{"formula": "a-In-Ga-O (cation ratio In:Ga = 2:1)", "case": "O atom (bonded to 1 In and 2 Ga; 3.56 Å from the defect) at interstitial H (charge +1; as a hydroxyl; nearest metals In at 2.5 Å, In at 2.6 Å, In at 2.7 Å, In at 2.7 Å and Ga at 3.2 Å)", "xc": "DFT (r2SCAN)", "remark": "not checked against measurements; a learned potential made the glass; without the cell's charged background, about 0.2 eV higher per unit of positive charge; with the core hole its sign may differ", "initial-state O 1s binding-energy shift (relative to its element's mean in the defect-free film) [eV]": 0.25, "initial-state O 1s binding-energy shift (relative to the same atom without the defect) [eV]": 0.17}
{"formula": "amorphous In-Ga oxide (In:Ga = 1:2)", "case": "O atom (bonded to 1 In and 2 Ga; 3.69 Å from the defect) at interstitial H (charge +1; as a hydroxyl; nearest metals Ga at 2.6 Å, Ga at 2.6 Å, Ga at 2.7 Å, Ga at 3.1 Å and In at 3.3 Å)", "xc": "DFT (r2SCAN)", "remark": "not checked against measurements; a learned potential made the glass; includes a lasting rearrangement of the glass; without the cell's charged background, about 0.2 eV higher per unit of positive charge; with the core hole its sign may differ", "initial-state O 1s binding-energy shift (relative to its element's mean in the defect-free film) [eV]": 0.29, "initial-state O 1s binding-energy shift (relative to the same atom without the defect) [eV]": 0.14}
{"formula": "non-crystalline In–Ga–Zn oxide with [In]:[Ga]:[Zn] = 4:2:3", "case": "O atom (bonded to 4 In; 2.92 Å from the defect) at an O vacancy (charge +2; the missing O was bonded to 1 In, 1 Ga and 1 Zn; nearest metals In at 2.3 Å, Zn at 2.7 Å, Zn at 2.7 Å, Ga at 3.2 Å and Ga at 3.4 Å)", "xc": "DFT (r2SCAN)", "remark": "not checked against measurements; a learned potential made the glass; includes a lasting rearrangement of the glass; without the cell's charged background, about 0.2 eV higher per unit of positive charge; with the core hole its sign may differ", "initial-state O 1s binding-energy shift (relative to its element's mean in the defect-free film) [eV]": 0.42, "initial-state O 1s binding-energy shift (relative to the same atom without the defect) [eV]": 0.09}
{"formula": "amorphous In-Ga-Zn oxide (In:Ga:Zn = 5:1:3)", "case": "O atom (bonded to 2 In and 1 Zn; 2.89 Å from the defect) at an O vacancy holding one H (charge +1; as H on metal; the missing O was bonded to 3 In and 1 Zn; nearest metals Zn at 1.9 Å, In at 2.1 Å, In at 2.2 Å, In at 2.8 Å and Zn at 3.0 Å)", "xc": "DFT (r2SCAN)", "remark": "not checked against measurements; a learned potential made the glass; without the cell's charged background, about 0.2 eV higher per unit of positive charge; with the core hole its sign may differ", "initial-state O 1s binding-energy shift (relative to its element's mean in the defect-free film) [eV]": -0.14, "initial-state O 1s binding-energy shift (relative to the same atom without the defect) [eV]": 0.16}
{"formula": "amorphous In-Ga-Zn oxide (In:Ga:Zn = 1:3:2)", "case": "O atom (bonded to 1 In and 2 Ga; 2.52 Å from the defect) at interstitial H (charge -1; as H on metal; nearest metals Zn at 1.8 Å, In at 2.0 Å, Zn at 2.6 Å, Ga at 2.8 Å and Ga at 2.9 Å)", "xc": "DFT (r2SCAN)", "remark": "not checked against measurements; a learned potential made the glass; usually not the lowest form at this charge; without the cell's charged background, about 0.2 eV higher per unit of positive charge; with the core hole its sign may differ", "initial-state O 1s binding-energy shift (relative to its element's mean in the defect-free film) [eV]": -0.06, "initial-state O 1s binding-energy shift (relative to the same atom without the defect) [eV]": -0.26}
{"formula": "a-In-Zn-O (cation ratio In:Zn = 1:5)", "case": "O atom (bonded to 2 In and 2 Zn; 3.59 Å from the defect) at an O vacancy holding one H (charge +1; as H on metal; the missing O was bonded to 1 In and 3 Zn; nearest metals In at 2.0 Å, Zn at 2.1 Å, Zn at 2.3 Å, Zn at 3.1 Å and Zn at 3.2 Å)", "xc": "DFT (r2SCAN)", "remark": "not checked against measurements; a learned potential made the glass; without the cell's charged background, about 0.2 eV higher per unit of positive charge; with the core hole its sign may differ", "initial-state O 1s binding-energy shift (relative to its element's mean in the defect-free film) [eV]": -0.08, "initial-state O 1s binding-energy shift (relative to the same atom without the defect) [eV]": -0.10}
{"formula": "a-Ga-Zn-O (cation ratio Ga:Zn = 1:2)", "case": "O atom (bonded to 1 Ga and 3 Zn; 3.07 Å from the defect) at an O vacancy holding one H (charge -1; as H on metal; the missing O was bonded to 3 Ga; nearest metals Ga at 1.5 Å, Ga at 1.9 Å, Ga at 2.0 Å, Zn at 2.5 Å and Zn at 3.4 Å)", "xc": "DFT (r2SCAN)", "remark": "not checked against measurements; a learned potential made the glass; it may ionize in a larger cell; metals trap two of the electrons, and in HSE06 such forms are almost never as stable as charge +1; without the cell's charged background, about 0.2 eV higher per unit of positive charge; with the core hole its sign may differ", "initial-state O 1s binding-energy shift (relative to its element's mean in the defect-free film) [eV]": 0.14, "initial-state O 1s binding-energy shift (relative to the same atom without the defect) [eV]": 0.05}
{"formula": "non-crystalline In–Ga–Zn oxide with [In]:[Ga]:[Zn] = 1:3:6", "case": "O atom (bonded to 1 Ga and 3 Zn; 3.55 Å from the defect) at an O vacancy (charge +2; the missing O was bonded to 2 Ga and 2 Zn; nearest metals Zn at 2.1 Å, Ga at 2.5 Å, Zn at 2.5 Å, Ga at 3.3 Å and Ga at 3.3 Å)", "xc": "DFT (r2SCAN)", "remark": "not checked against measurements; a learned potential made the glass; includes a lasting rearrangement of the glass; without the cell's charged background, about 0.2 eV higher per unit of positive charge; with the core hole its sign may differ", "initial-state O 1s binding-energy shift (relative to its element's mean in the defect-free film) [eV]": -0.30, "initial-state O 1s binding-energy shift (relative to the same atom without the defect) [eV]": -0.41}
{"formula": "amorphous In-Ga-Zn oxide (In:Ga:Zn = 10:1:1)", "case": "O atom (bonded to 3 In and 1 Ga; 3.02 Å from the defect) at an O vacancy holding two H (charge +2; as one H on metal and a hydroxyl; the missing O was bonded to 2 Ga and 1 Zn; nearest metals Ga at 1.8 Å, Zn at 1.9 Å, Ga at 2.8 Å, Ga at 3.2 Å and In at 3.5 Å)", "xc": "DFT (r2SCAN)", "remark": "not checked against measurements; a learned potential made the glass; without the cell's charged background, about 0.2 eV higher per unit of positive charge; with the core hole its sign may differ", "initial-state O 1s binding-energy shift (relative to its element's mean in the defect-free film) [eV]": 0.25, "initial-state O 1s binding-energy shift (relative to the same atom without the defect) [eV]": 0.12}
{"formula": "non-crystalline In–Ga–Zn oxide with [In]:[Ga]:[Zn] = 5:1:6", "case": "O atom (bonded to 4 Zn; 3.28 Å from the defect) at interstitial H (charge -1; as H on metal; nearest metals Zn at 1.7 Å, Zn at 1.8 Å, Zn at 2.9 Å, Zn at 2.9 Å and In at 3.1 Å)", "xc": "DFT (r2SCAN)", "remark": "not checked against measurements; a learned potential made the glass; usually not the lowest form at this charge; without the cell's charged background, about 0.2 eV higher per unit of positive charge; with the core hole its sign may differ", "initial-state O 1s binding-energy shift (relative to its element's mean in the defect-free film) [eV]": -0.02, "initial-state O 1s binding-energy shift (relative to the same atom without the defect) [eV]": -0.09}
{"formula": "non-crystalline In–Ga–Zn oxide with [In]:[Ga]:[Zn] = 3:1:1", "case": "O atom (neighbours In at 2.11 Å (which has 5 O), In at 2.13 Å (6 O), In at 2.24 Å (5 O), In at 2.45 Å (7 O); 2.63 Å from the defect) at interstitial H (charge -1; as H on metal; nearest metals Zn at 1.6 Å, In at 2.0 Å, In at 2.7 Å, Ga at 3.1 Å and In at 3.4 Å)", "xc": "DFT (r2SCAN)", "remark": "not checked against measurements; a learned potential made the glass; usually not the lowest form at this charge; without the cell's charged background, about 0.2 eV higher per unit of positive charge; with the core hole its sign may differ", "initial-state O 1s binding-energy shift (relative to its element's mean in the defect-free film) [eV]": -0.20, "initial-state O 1s binding-energy shift (relative to the same atom without the defect) [eV]": -0.61}
{"formula": "a-In-Ga-O (cation ratio In:Ga = 1:1)", "case": "O atom (bonded to 1 In and 2 Ga; 2.60 Å from the defect) at an O vacancy with one H 4.3 Å away (charge -1; as H on metal; the missing O was bonded to 1 In and 2 Ga; the metals nearest to the vacant site are Ga at 1.6 Å, Ga at 1.7 Å, In at 1.8 Å, Ga at 2.7 Å and Ga at 4.2 Å)", "xc": "DFT (r2SCAN)", "remark": "not checked against measurements; a learned potential made the glass; metals trap two of the electrons, and in HSE06 such forms are almost never as stable as charge +1; without the cell's charged background, about 0.2 eV higher per unit of positive charge; with the core hole its sign may differ", "initial-state O 1s binding-energy shift (relative to its element's mean in the defect-free film) [eV]": 0.30, "initial-state O 1s binding-energy shift (relative to the same atom without the defect) [eV]": 0.07}
{"formula": "amorphous In-Zn oxide (In:Zn = 1:1)", "case": "O atom (bonded to 3 In; 3.80 Å from the defect) at an O vacancy with one H 2.2 Å away (charge -1; as H on metal; the missing O was bonded to 2 In and 1 Zn; the metals nearest to the vacant site are In at 1.6 Å, In at 1.8 Å, Zn at 2.3 Å, In at 3.2 Å and In at 3.3 Å)", "xc": "DFT (r2SCAN)", "remark": "not checked against measurements; a learned potential made the glass; the structure isn't a minimum in HSE06; it may ionize in a larger cell; metals trap two of the electrons, and in HSE06 such forms are almost never as stable as charge +1; without the cell's charged background, about 0.2 eV higher per unit of positive charge; with the core hole its sign may differ", "initial-state O 1s binding-energy shift (relative to its element's mean in the defect-free film) [eV]": -0.33, "initial-state O 1s binding-energy shift (relative to the same atom without the defect) [eV]": -0.14}
{"formula": "non-crystalline In–Ga–Zn oxide with [In]:[Ga]:[Zn] = 2:1:1", "case": "O atom (bonded to 2 In and 1 Ga; 3.83 Å from the defect) at an O vacancy (charge 0; the missing O was bonded to 3 In and 1 Zn; nearest metals Zn at 1.5 Å, In at 2.1 Å, In at 2.1 Å, In at 2.6 Å and In at 3.5 Å)", "xc": "DFT (r2SCAN)", "remark": "not checked against measurements; a learned potential made the glass; it may ionize in a larger cell; with the core hole its sign may differ", "initial-state O 1s binding-energy shift (relative to its element's mean in the defect-free film) [eV]": -0.03, "initial-state O 1s binding-energy shift (relative to the same atom without the defect) [eV]": -0.04}
{"formula": "amorphous In-Ga oxide (In:Ga = 3:1)", "case": "O atom (bonded to 3 In; 3.26 Å from the defect) at interstitial H (charge -1; as a hydroxyl; nearest metals In at 2.5 Å, In at 2.6 Å, In at 2.8 Å, In at 3.0 Å and In at 3.3 Å)", "xc": "DFT (r2SCAN)", "remark": "not checked against measurements; a learned potential made the glass; it may ionize in a larger cell; metals trap two of the electrons, and in HSE06 such forms are almost never as stable as charge +1; without the cell's charged background, about 0.2 eV higher per unit of positive charge; with the core hole its sign may differ", "initial-state O 1s binding-energy shift (relative to its element's mean in the defect-free film) [eV]": -0.16, "initial-state O 1s binding-energy shift (relative to the same atom without the defect) [eV]": 0.33}
{"formula": "amorphous Ga-Zn oxide (Ga:Zn = 1:1)", "case": "O atom (bonded to 1 Ga and 2 Zn; 3.66 Å from the defect) at an O vacancy (charge +2; the missing O was bonded to 2 Ga and 1 Zn; nearest metals Ga at 1.8 Å, Zn at 2.5 Å, Ga at 2.6 Å, Ga at 2.7 Å and Ga at 3.4 Å)", "xc": "DFT (r2SCAN)", "remark": "not checked against measurements; a learned potential made the glass; includes a lasting rearrangement of the glass; without the cell's charged background, about 0.2 eV higher per unit of positive charge; with the core hole its sign may differ", "initial-state O 1s binding-energy shift (relative to its element's mean in the defect-free film) [eV]": -0.17, "initial-state O 1s binding-energy shift (relative to the same atom without the defect) [eV]": 0.08}
{"formula": "a-In-Zn-O (cation ratio In:Zn = 1:2)", "case": "O atom (bonded to 2 In and 1 Zn; 2.87 Å from the defect) at interstitial H (charge -1; as H on metal; nearest metals Zn at 1.6 Å, In at 1.8 Å, Zn at 2.3 Å, Zn at 3.3 Å and In at 3.4 Å)", "xc": "DFT (r2SCAN)", "remark": "not checked against measurements; a learned potential made the glass; usually not the lowest form at this charge; without the cell's charged background, about 0.2 eV higher per unit of positive charge; with the core hole its sign may differ", "initial-state O 1s binding-energy shift (relative to its element's mean in the defect-free film) [eV]": -0.19, "initial-state O 1s binding-energy shift (relative to the same atom without the defect) [eV]": -0.11}
{"formula": "a-Ga-Zn-O (cation ratio Ga:Zn = 1:5)", "case": "O atom (bonded to 1 Ga and 3 Zn; 3.99 Å from the defect) at interstitial H (charge -1; as a hydroxyl; nearest metals Zn at 2.5 Å, Zn at 2.6 Å, Zn at 2.7 Å, Zn at 2.8 Å and Zn at 2.9 Å)", "xc": "DFT (r2SCAN)", "remark": "not checked against measurements; a learned potential made the glass; metals trap two of the electrons, and in HSE06 such forms are almost never as stable as charge +1; includes a lasting rearrangement of the glass; without the cell's charged background, about 0.2 eV higher per unit of positive charge; with the core hole its sign may differ", "initial-state O 1s binding-energy shift (relative to its element's mean in the defect-free film) [eV]": 0.45, "initial-state O 1s binding-energy shift (relative to the same atom without the defect) [eV]": 0.28}
{"formula": "amorphous-phase InGaZnO4", "case": "O atom (bonded to 2 In and 1 Ga; 3.06 Å from the defect) at an O vacancy with one H 3.5 Å away (charge -1; as H on metal; the missing O was bonded to 3 In and 1 Ga; the metals nearest to the vacant site are In at 1.6 Å, In at 1.8 Å, In at 2.2 Å, Zn at 3.5 Å and Ga at 3.6 Å)", "xc": "DFT (r2SCAN)", "remark": "not checked against measurements; a learned potential made the glass; metals trap two of the electrons, and in HSE06 such forms are almost never as stable as charge +1; without the cell's charged background, about 0.2 eV higher per unit of positive charge; with the core hole its sign may differ", "initial-state O 1s binding-energy shift (relative to its element's mean in the defect-free film) [eV]": -0.27, "initial-state O 1s binding-energy shift (relative to the same atom without the defect) [eV]": -0.11}
{"formula": "a-In-Zn-O (cation ratio In:Zn = 2:1)", "case": "O atom (bonded to 3 In and 1 Zn; 3.17 Å from the defect) at an O vacancy (charge +2; the missing O was bonded to 3 In and 1 Zn; nearest metals Zn at 2.0 Å, In at 2.4 Å, In at 2.5 Å, In at 2.6 Å and In at 3.3 Å)", "xc": "DFT (r2SCAN)", "remark": "not checked against measurements; a learned potential made the glass; without the cell's charged background, about 0.2 eV higher per unit of positive charge; with the core hole its sign may differ", "initial-state O 1s binding-energy shift (relative to its element's mean in the defect-free film) [eV]": 0.46, "initial-state O 1s binding-energy shift (relative to the same atom without the defect) [eV]": 0.49}
{"formula": "non-crystalline In–Ga–Zn oxide with [In]:[Ga]:[Zn] = 2:1:2", "case": "O atom (bonded to 3 In; 3.06 Å from the defect) at an O vacancy holding one H (charge -1; as H on metal; the missing O was bonded to 2 In and 1 Ga; nearest metals Ga at 1.6 Å, In at 1.6 Å, In at 2.8 Å, Ga at 3.2 Å and Zn at 3.5 Å)", "xc": "DFT (r2SCAN)", "remark": "not checked against measurements; a learned potential made the glass; it may ionize in a larger cell; metals trap two of the electrons, and in HSE06 such forms are almost never as stable as charge +1; without the cell's charged background, about 0.2 eV higher per unit of positive charge; with the core hole its sign may differ", "initial-state O 1s binding-energy shift (relative to its element's mean in the defect-free film) [eV]": 0.04, "initial-state O 1s binding-energy shift (relative to the same atom without the defect) [eV]": 0.37}
{"formula": "amorphous In-Ga-Zn oxide (In:Ga:Zn = 4:1:1)", "case": "O atom (bonded to 3 In and 1 Ga; to 2 In and 1 Ga without the defect; 3.07 Å from the defect) at an O vacancy (charge 0; the missing O was bonded to 4 In; nearest metals In at 1.8 Å, In at 2.0 Å, In at 2.4 Å, In at 2.7 Å and In at 3.6 Å)", "xc": "DFT (r2SCAN)", "remark": "not checked against measurements; a learned potential made the glass; it may ionize in a larger cell; with the core hole its sign may differ", "initial-state O 1s binding-energy shift (relative to its element's mean in the defect-free film) [eV]": 0.24, "initial-state O 1s binding-energy shift (relative to the same atom without the defect) [eV]": 0.08}
{"formula": "amorphous Al2O3/amorphous InGa3Zn2O8 heterostructure", "case": "model's only O atom bonded to two Al, one Ga and one In in the amorphous Al2O3 in a stack", "xc": "PBEsol on HSE06 geometries", "remark": "atoms' shifts narrowly missed their lab check; one small model of the interface", "initial-state O 1s binding-energy shift (relative to the mean line inside the amorphous Al2O3) [eV]": 0.62}
{"formula": "non-crystalline In–Ga–Zn oxide with [In]:[Ga]:[Zn] = 1:2:1", "case": "O atom (bonded to 2 Ga and 1 Zn; 3.49 Å from the defect) at interstitial H (charge -1; as a hydroxyl; nearest metals Zn at 2.3 Å, Zn at 2.4 Å, Ga at 2.6 Å, Zn at 2.8 Å and Ga at 3.1 Å)", "xc": "DFT (r2SCAN)", "remark": "not checked against measurements; a learned potential made the glass; metals trap two of the electrons, and in HSE06 such forms are almost never as stable as charge +1; without the cell's charged background, about 0.2 eV higher per unit of positive charge; with the core hole its sign may differ", "initial-state O 1s binding-energy shift (relative to its element's mean in the defect-free film) [eV]": 0.08, "initial-state O 1s binding-energy shift (relative to the same atom without the defect) [eV]": 0.05}